Calculated properties

monoclinic zirconium(IV) oxide, (La_Zr–Nb_Zr) defect complex, charge -1, spin 1/2, about C1 symmetry, nucleus: Zr with 7 O at 2.06 to 2.27 Å, 3.4 Å from the atom with the most spin
functional: r2SCAN on HSE06 geometries
remark: hardly checked against measurements for such a metal; the isotropic part is numerically unsure by about 3 MHz; the isotropic part lacks core polarization; in a test radical the isotropic part was over 25% off the all-electron value
isotropic component of the ⁹¹Zr hyperfine tensor: -9.43 MHz